Simulation summary

compound, space group, method, result
PaS2I, "Pmmn, orthorhombic", r2SCAN+rVV10, electric field gradient (EFG) V_zz at protactinium nuclei 7.30 ×10²¹ V/m²; η of the EFG at Pa 0.06; electric field gradient (EFG) V_zz at sulfur nuclei 0.51 ×10²¹ V/m²; η of the EFG at S 0.85; abs(C_Q) for S 0.861 MHz; highest S NQR frequency 0.480 MHz
C5H5CuIN3O, C2/c, r2SCAN+rVV10, modulus of elasticity in shear 5.4 GPa; Young's modulus E 14.6 GPa; Poisson's ratio 0.36; density ρ 2.70 g/cm³; incompressibility K 16.4 GPa; Ranganathan–Ostoja-Starzewski anisotropy index 4.6
rubidium tungsten chloride Rb3W2Cl9, "P63/mmc, hexagonal", HSE, calculated band gap E_g 3.1 eV
calcium actinium plutonium nitride Ca3Ac2PuN6, "C2/m, monoclinic", r²SCAN, energy above the ground-state hull 74 meV per atom; E_coh 4.97 eV atom⁻¹; density ρ 7.23 g/cm³; heat of formation with spin-orbit effects included -1.238 eV atom⁻¹
IrMgAsO6, "P-31c, trigonal", r²SCAN, Ir 5d partial density of states at the Fermi level per eV per Ir atom 0.51; As 4s partial density of states at the Fermi level per eV per As atom 0.017; As 4p partial density of states at the Fermi level per eV per As atom 0.008; O 2p partial density of states at the Fermi level per eV per O atom 0.082
strontium magnesium platinum silicide Sr2MgPt4Si3, "P-4m2, tetragonal", r²SCAN, V/N 19 Å³ per atom
rubidium thorium molybdenum oxide Rb4ThMo4O16, "C2/c, monoclinic", r²SCAN, mean atoms-in-molecules (AIM) charge on Rb 0.89 e; mean atoms-in-molecules (AIM) charge on Th 2.92 e; mean atoms-in-molecules (AIM) charge on Mo 2.71 e; mean atoms-in-molecules (AIM) charge on O -1.08 e
V3Mo(PO4)6, P1, r2SCAN+U, ratio of bulk to shear moduli (K/G) 1.40; speed of sound (longitudinal) 6.24 km/s; transverse speed of sound 3.78 km/s; average speed of sound 4.17 km/s; Debye temperature (Θ_D) 530 K; theoretical minimum κ_L 1.4 W/m-K